Computed values

BaPdGe₃(1 0 1) slab in I4mm, No. 107, terminated by Ge over Pd and, on the other side, terminated by Ba over Ge and Ge | DFT-r2SCAN | average surface formation energy 0.91 J m-2 | isotropic part of the mean tensile surface stress 1.3 N/m
Ba₄Bi₃O₁₀(1 0 3) slab in I4/mmm, No. 139, terminated by BiO over O and BiO and, on the other side, terminated by O over Ba | DFT-r2SCAN | average surface formation energy 0.58 J m-2 | isotropic part of the mean tensile surface stress 1.2 N/m
stannite CuZn₂InSe₄, Se-site vacancy (VSe), defect formation energy minimized over growth conditions | r2SCAN with HSE06 band edges (remark: further charges may be stable) | energy of formation for net charge +2 with the electron chemical potential at the VBM 1.12 eV | energy of formation for net charge +1 with the electron chemical potential at the VBM 1.63 eV | energy of formation for net charge 0 with the electron chemical potential at the VBM 2.08 eV | energy of formation for net charge -1 with the electron chemical potential at the VBM 3.94 eV | energy of formation for net charge -2 with the electron chemical potential at the VBM 5.49 eV
C12H14N2NiO4 in C2/c, (10-1) surface, ending in half a plane of H over 0.5 H (out of C2H), half a plane of H, half a plane of N, half a plane of C, half a plane of CH, half a plane of H, half a plane of H, H, H, half a plane of CH, half a plane of C, half a plane of N, half a plane of H, C2H0.5 (out of C2H), O, half a plane of H and O | r2SCAN+rVV10 | calculated E_gap at the surface 1.67 eV
brannerite-type MgV2O6 in C2/m | r2SCAN with HSE06 band edges | p-type doping limit above the VBM 1.86 eV | EC − EF at the n-type dopability limit 0.66 eV
CaCuIn₂(1 0 0) slab in Cmcm, No. 63, terminated by CaCuIn₂ over CaCuIn₂ | DFT-r2SCAN | vacuum work function 3.8 eV
ordered Mg₀.₇₅Hg₀.₂₅Te in P-43m, No. 215, antisite Te on the Hg sublattice (TeHg) | r2SCAN+rVV10 with HSE06 band edges (remark: further charges may be stable) | unpaired electron number in the q = +2 state 0.00 | unpaired electron number in the q = +1 state 1 | unpaired electron number in the q = 0 state 0.00 | unpaired electron number in the q = -2 state 0.00
SrAu2Al3 in C2/m, (11-3) surface, ending in Au over Al | DFT-r2SCAN | outward displacement of the outermost Au atoms relative to the slab centre -0.23 angstrom